r2SCAN+rVV10 gives the (10-18) trigonal ordered PtSe1.5S0.5 surface (#164) a work function of 5.78 eV.
DFT-r2SCAN predicts that the (110) surface of NbMo (Pm-3m) has a work function of 4.49 eV.
DFT-r2SCAN gives the (0001) hexagonal Hf2BTe surface (#194) a work function of 4.73 eV.
DFT-r2SCAN predicts that the (201) tetragonal Be2NiFe surface (#123) has a work function of 4.31 eV.
r2SCAN+rVV10 predicts that the (101) surface of Ba2SnSbO6 (P4/mmm) has a work function of 2.79 eV.
DFT-PBEsol predicts that the (221) A15 Ta3Sb surface has a work function of 3.95 eV.
DFT-r2SCAN gives the (210) cubic AgLiSb surface (#216) a work function of 4.52 eV.
DFT-r2SCAN predicts that the (112) tetragonal GaTl2Mg5 surface (#140) has a work function of 3.80 eV.